Computed values

At the r2SCAN on HSE06 geometries level, Si on Ga's site next to a vacancy of P in zinc-blende GaP (F-43m) (charge -1, spin 1/2, about C1 symmetry, nucleus: Ga with 3 P at 2.39 to 2.41 Å, with the most spin) (remark: a lower, rearranged state exists; the isotropic part lacks core polarization; in a test radical the isotropic part was over 25% off the all-electron value) shows an A_iso(⁶⁹Ga) of 2222 MHz and a ⁶⁹Ga anisotropic hyperfine parameter b (A∥ = a + 2b) of 72.1 MHz.

According to HSE06 ΔSCF on r2SCAN geometries, an In atom (with a share of the trapped electrons; neighbours O at 2.14, 2.21 and 2.22 Å; nearest metal In at 2.86 Å; 5.94 Å from the defect) at interstitial H (charge -1; as a hydroxyl; nearest metals Ga at 2.4 Å, Ga at 2.5 Å, Ga at 2.6 Å, Ga at 3.0 Å and In at 3.1 Å) in amorphous In-Ga-Zn oxide (In:Ga:Zn = 1:4:1) (remark: not checked against measurements; a learned potential made the glass; metals trap two of the electrons, and in HSE06 such forms are almost never as stable as charge +1; without the cell's charged background, about 0.2 eV higher per unit of positive charge) has an In 3d core-level shift (CLS) from the mean In binding energy in the pristine film of -0.19 eV.

According to r2SCAN meta-GGA, an O vacancy with added 2 H near the interface of SiO2 on the polar faces of 4H-SiC (3.1 Å into the amorphous SiO2 from interface 1, the Si face, (0001), of 4H-SiC against SiO2) (remark: one site in one model; its depth differs with its charge; not checked against measurements) has a total binding energy with respect to 2 isolated H atoms (positive = stable), with the charge state held at 0 of 6.06 eV, a binding energy (positive if bound) relative to 2 free H atoms (Fermi level at mid-gap of 4H-SiC) of 6.06 eV and a binding energy (positive if bound) relative to 2 free H atoms (Fermi level at the CBM of 4H-SiC) of 6.06 eV.

According to HISS, a Si dangling bond (backed by two Si and one Ge, a centre of the Pb family) near the interface of SiO2/Si0.5Ge0.5(001) interface with the Si0.5Ge0.5 strained to Si (0.9 Å into the Si0.5Ge0.5 from interface 1, total charge 0, reaction: Si• + NH3 → Si-NH2 + H) (remark: one path at one site in one model; the bonds that change differ from those named; the released atom ends up bonded, not free; may include a change elsewhere in the stack; the products have a lower arrangement; not checked against measurements) has an E_a,rev of 0.80 eV.

At the harmonic transition-state theory on rev-vdW-DF2 level, the reaction SiH3N(C(CH3)(NCH3))(CH3)* → SiH2N(C(CH3)(NCH3))(CH3)* + H* on Ni/Si-terminated NiSi(010) (axes b < a < c) (remark: this method missed its lab check on barriers; it probably has a faster way to split) shows a log10(k_f/s⁻¹) at 200 °C of 12.2, a log10(k_f/s⁻¹) at 300 °C of 12.2, a log10(k_f/s⁻¹) at 400 °C of 12.3, a log10 of the reverse rate coefficient in s⁻¹ per surface site at 300 °C, for unit coverages of the reacting species of 5.2 and a log10 of the reactive sticking coefficient at 300 °C of 0.0.

At the rev-vdW-DF2 on r2SCAN+rVV10 geometries level, one Kr atom in amorphous TiSi2O6 (at one cell's lowest site, centred 3.21 Å from the nearest atom of the undisturbed glass, closest contact Kr to O 3.25 Å) (remark: not checked against measurements; a learned potential made the glass) shows an incorporation energy relative to the isolated gas species (negative if bound) of -0.26 eV.

At the CCSD(T) with measured sublimation enthalpies and rev-vdW-DF2's formation energy of the solid level, the reaction of Ni(CH2CHCH2)2(g) with 2 SiH3CH3(g) to give NiSi2(s), 3 C2H4(g), C2H2(g) and 4 H2(g) shows an enthalpy of reaction at 298 K of 1.77 eV.

At the optB88-vdW on rev-vdW-DF2 geometries level, an ordered monolayer of the carboxylic acid C5H10O2 (R-COOH → RCOO* + H*, R = butyl, H* on a surface anion) on bare wurtzite ZnO(10-10) (2.98 molecules per nm², 1 per cell) (remark: not checked against measurements) shows a per-molecule reaction energy ΔE_r (from the uncoated surface and gaseous reactant, ΔE_r < 0 favorable) of -2.87 eV.